G0W0@r2SCAN run on A-type Pr2O3 (P-3m1), on the r2SCAN structure (remark: 4f levels left out) finished: calculated minimum direct band gap = 6.07 eV
G0W0@r2SCAN, plus r2SCAN's shift by spin-orbit coupling run on scheelite-type strontium tungstate, r2SCAN-optimized structure finished: calculated minimum direct band gap = 7.03 eV